First-principles data

Formula & Space group & System & Functional & Remark & Result & experiment \\
\hline
IrSn2 & C2/m, #12 & - & DFT (r2SCAN) & - & density 11.45 g/cc; average nearest-neighbour interatomic distance 2.709 Å; lattice parameter a 9.420 Å; b-axis lattice constant 3.930 Å; cell parameter along the c axis 7.817 Å; β angle of the conventional unit cell 120.5 ° & - \\
MnFe5Ga4 & P4/mmm, #123 & - & DFT (PBEsol) & - & density 8.935 g/cc; average nearest-neighbour interatomic distance 2.447 Å; lattice parameter a 2.829 Å; cell parameter along the c axis 14.23 Å; mean distance between the gallium site and the 8 closest atoms 2.469 Å & - \\
Cs2InBiI6 & R-3, #148 & - & hybrid DFT (HSE06) & - & density 4.462 g/cc; average nearest-neighbour interatomic distance 3.285 Å; lattice parameter a 9.031 Å; cell parameter along the c axis 21.36 Å; mean distance between the cesium site and the 6 closest atoms 4.148 Å & - \\
LuScSi2 & Amm2, #38 & - & DFT (r2SCAN) & - & density 6.039 g/cc; average nearest-neighbour interatomic distance 2.631 Å; lattice parameter a 3.704 Å; b-axis lattice constant 4.070 Å; cell parameter along the c axis 10.07 Å; mean distance between the scandium site and the 7 closest atoms 2.870 Å & - \\
Tl2FeSe2 & Ibam, #72 & - & DFT (r2SCAN) & not the ground state & density 7.309 g/cc; average nearest-neighbour interatomic distance 2.724 Å; lattice parameter a 8.515 Å; b-axis lattice constant 12.10 Å; cell parameter along the c axis 5.492 Å; mean distance between the thallium site and the 10 closest atoms 3.529 Å & - \\
Sc2Ru6B & Fm-3m, #225 & - & DFT (r2SCAN) & doubtful & density 9.184 g/cc & - \\
Ag3VF7 & Cm, #8 & - & DFT (PBEsol) & - & density 5.452 g/cc; average nearest-neighbour interatomic distance 1.969 Å; lattice parameter a 8.688 Å; b-axis lattice constant 7.103 Å; cell parameter along the c axis 5.953 Å; β angle of the conventional unit cell 122.7 ° & - \\
YNiAg & Pmma, #51 & - & DFT (r2SCAN) & - & density 7.106 g/cc; average nearest-neighbour interatomic distance 2.614 Å; lattice parameter a 4.041 Å; b-axis lattice constant 3.605 Å; cell parameter along the c axis 8.196 Å; mean distance between the silver site and the 3 closest atoms 2.661 Å & - \\
CrCo3S4 & P-43m & +1% biaxial strain in the (001) plane & DFT (r2SCAN) & - & density 4.453 g/cc; average nearest-neighbour interatomic distance 2.166 Å; shortest bond length from Co to its first coordination sphere 2.191 Å; longest Co–X distance (X = first-shell neighbor) 2.192 Å; strain perpendicular to the (001) plane -0.559 % & - \\
HfTaV2O6 & R3, #146 & - & DFT (r2SCAN) & not the ground state & density 8.131 g/cc; average nearest-neighbour interatomic distance 2.043 Å; lattice parameter a 5.259 Å; cell parameter along the c axis 14.26 Å; mean distance between the hafnium site and the 6 closest atoms 2.096 Å & - \\
Pt5PdZn4 & P4/mmm & - & DFT (r2SCAN) & - & density 15.48 g/cc; average nearest-neighbour interatomic distance 2.667 Å; lattice parameter a 2.825 Å; cell parameter along the c axis 18.06 Å; mean distance between the palladium site and the 14 closest atoms 2.941 Å & - \\
L10 FeNi2Ga & I4/mmm, #139 & - & DFT (PBEsol) & - & density 8.937 g/cc; average nearest-neighbour interatomic distance 2.499 Å; lattice parameter a 3.620 Å; cell parameter along the c axis 6.889 Å; mean distance between the nickel site and the 12 closest atoms 2.519 Å & - \\
GaTlF6 & R-3, #148 & - & DFT (r2SCAN) & - & density 6.073 g/cc; average nearest-neighbour interatomic distance 1.933 Å; lattice parameter a 5.088 Å; cell parameter along the c axis 14.20 Å; mean distance between the gallium site and the 6 closest atoms 1.898 Å & - \\
tellurium(IV) oxide (TeO2) & P-421m, #113 & - & r2SCAN+D3(BJ) & - & density 5.225 g/cc; average nearest-neighbour interatomic distance 1.885 Å; lattice parameter a 4.829 Å; mean distance between the tellurium site and the 2 closest atoms 1.885 Å & TeO2 (α (paratellurite), P41212): density 6 g/cm³ (single crystal) \\
Sr4GeSeBr2 & P2/m & - & DFT (r2SCAN) & - & density 4.070 g/cc; average nearest-neighbour interatomic distance 3.124 Å; lattice parameter a 7.900 Å; b-axis lattice constant 4.592 Å; cell parameter along the c axis 7.901 Å; β angle of the conventional unit cell 109.6 ° & - \\
NaTlHg2Sb2 & P-3m1, #164 & - & DFT (PBEsol) & - & density 8.619 g/cc; average nearest-neighbour interatomic distance 2.986 Å; lattice parameter a 4.785 Å; cell parameter along the c axis 8.473 Å; mean distance between the sodium site and the 12 closest atoms 3.373 Å & - \\